DFT results

[DFT-r2SCAN] Cd3S4Zn (Cc), neutral sulfur vacancy (VS) (site 2 of 4), supercell size: 32 atoms: mean radial shift ⟨Δr⟩ of the defect's first neighbours (negative if inward) = -0.233 Å, greatest distance moved by any host atom = 0.659 Å
[DFT-r2SCAN] Ge3O8Ti (P2/m), neutral antisite germanium on the titanium sublattice (GeTi), supercell size: 48 atoms: mean radial shift ⟨Δr⟩ of the defect's first neighbours (negative if inward) = -0.047 Å, greatest distance moved by any host atom = 0.049 Å
[DFT-r2SCAN] In2Ga4BP7 (Cm), neutral Ga-on-In antisite (site 1 of 2), 28-atom cell: mean radial shift ⟨Δr⟩ of the defect's first neighbours (negative if inward) = -0.131 Å, greatest distance moved by any host atom = 0.159 Å
[DFT-r2SCAN] Mn2FePd3Ni6 (Amm2), neutral Mn vacancy (next to 7 Ni and 5 Pd), 24-atom cell: mean radial shift ⟨Δr⟩ of the defect's first neighbours (negative if inward) = -0.035 Å, greatest distance moved by any host atom = 0.119 Å
[DFT-r2SCAN] In4Ga3P2As5 (R3m), neutral As vacancy (site 4 of 5), 42-atom cell: mean radial shift ⟨Δr⟩ of the defect's first neighbours (negative if inward) = -0.266 Å, greatest distance moved by any host atom = 0.471 Å
[DFT-r2SCAN] MoN3W2 (C2), neutral nitrogen vacancy (VN), supercell size: 36 atoms: mean radial shift ⟨Δr⟩ of the defect's first neighbours (negative if inward) = -0.024 Å, greatest distance moved by any host atom = 0.097 Å
[DFT-PBEsol] Fe8MnPdPt2 (Pm), neutral iron vacancy (VFe) (site 1 of 5), supercell size: 24 atoms (remark: not the ground state): mean radial shift ⟨Δr⟩ of the defect's first neighbours (negative if inward) = -0.034 Å, greatest distance moved by any host atom = 0.338 Å
[r2SCAN+rVV10] BrHPbSe (C2/m), neutral lead vacancy (VPb), supercell size: 24 atoms: mean radial shift ⟨Δr⟩ of the defect's first neighbours (negative if inward) = 0.464 Å, greatest distance moved by any host atom = 2.202 Å
[r2SCAN+D3(BJ)] Te2Ti (R-3m), neutral tellurium vacancy (VTe), supercell size: 36 atoms: mean radial shift ⟨Δr⟩ of the defect's first neighbours (negative if inward) = 0.344 Å, greatest distance moved by any host atom = 0.382 Å
[DFT-r2SCAN] HgZn5S3Se3 (Pm), neutral Hg-on-S antisite (next to 4 Zn), 24-atom cell: mean radial shift ⟨Δr⟩ of the defect's first neighbours (negative if inward) = 0.206 Å, greatest distance moved by any host atom = 0.307 Å
[DFT-r2SCAN] MgBeCd2Te4 (Cm), neutral Te vacancy (site 1 of 4), 48-atom cell (remark: doubtful: the result may have an error that comes from the set-up or the analysis): mean radial shift ⟨Δr⟩ of the defect's first neighbours (negative if inward) = 0.656 Å
[DFT-r2SCAN] BaLa2Mn2O7 (I4/mmm), neutral antisite barium on the lanthanum sublattice (BaLa), supercell size: 24 atoms: mean radial shift ⟨Δr⟩ of the defect's first neighbours (negative if inward) = 0.078 Å, greatest distance moved by any host atom = 0.285 Å
[DFT-r2SCAN] Co4NbRh (F-43m), neutral cobalt vacancy (VCo), supercell size: 24 atoms: mean radial shift ⟨Δr⟩ of the defect's first neighbours (negative if inward) = -0.098 Å, greatest distance moved by any host atom = 0.111 Å
[DFT-r2SCAN] BaMgAg (I4/mmm), neutral Mg vacancy, 30-atom cell: mean radial shift ⟨Δr⟩ of the defect's first neighbours (negative if inward) = 0.067 Å, greatest distance moved by any host atom = 0.190 Å
[DFT-PBEsol] CuH6SrTi (F-43m), neutral antisite titanium on the strontium sublattice (TiSr), supercell size: 36 atoms: mean radial shift ⟨Δr⟩ of the defect's first neighbours (negative if inward) = 0.112 Å, greatest distance moved by any host atom = 0.321 Å
[DFT-r2SCAN] As4Ni3PdSr2 (P-4m2), neutral nickel vacancy (VNi) (4-fold site), supercell size: 30 atoms: mean radial shift ⟨Δr⟩ of the defect's first neighbours (negative if inward) = 0.170 Å, greatest distance moved by any host atom = 0.191 Å
[DFT-r2SCAN] HfZrCu6 (Pmm2), neutral Cu vacancy (site 3 of 4), 32-atom cell: mean radial shift ⟨Δr⟩ of the defect's first neighbours (negative if inward) = -0.026 Å, greatest distance moved by any host atom = 0.291 Å
[DFT-r2SCAN] Bi2ClO4Yb (P4/mmm), neutral oxygen vacancy (VO), supercell size: 32 atoms: mean radial shift ⟨Δr⟩ of the defect's first neighbours (negative if inward) = 0.183 Å, greatest distance moved by any host atom = 0.237 Å
[r2SCAN+D3(BJ)] S6TaW2 (Cm), neutral sulfur vacancy (VS) (site 2 of 6), supercell size: 27 atoms: mean radial shift ⟨Δr⟩ of the defect's first neighbours (negative if inward) = -0.037 Å, greatest distance moved by any host atom = 0.104 Å
[DFT-r2SCAN] Hf3Zr4TiN8 (Cm), neutral Hf vacancy (site 3 of 3), 48-atom cell: mean radial shift ⟨Δr⟩ of the defect's first neighbours (negative if inward) = 0.103 Å, greatest distance moved by any host atom = 0.110 Å
[DFT-r2SCAN] Sr3LaTaAl3O12 (Amm2), neutral Sr vacancy (site 1 of 2), 40-atom cell: mean radial shift ⟨Δr⟩ of the defect's first neighbours (negative if inward) = 0.067 Å, greatest distance moved by any host atom = 0.084 Å
[DFT-r2SCAN] MgZr3Ni8 (Cm), neutral Mg-on-Ni antisite (site 4 of 4), 36-atom cell: mean radial shift ⟨Δr⟩ of the defect's first neighbours (negative if inward) = 0.041 Å, greatest distance moved by any host atom = 0.130 Å
[DFT-r2SCAN] AlN6Sc3Y2 (Pm), neutral antisite aluminum on the yttrium sublattice (AlY) (site 2 of 2), supercell size: 24 atoms: mean radial shift ⟨Δr⟩ of the defect's first neighbours (negative if inward) = -0.098 Å, greatest distance moved by any host atom = 0.584 Å
[DFT-r2SCAN] CrMnV4 (P4/mmm), neutral vanadium vacancy (Vac_V) (next to 1 Cr, 4 Mn and 9 V), supercell size: 24 atoms: mean radial shift ⟨Δr⟩ of the defect's first neighbours (negative if inward) = -0.015 Å, greatest distance moved by any host atom = 0.080 Å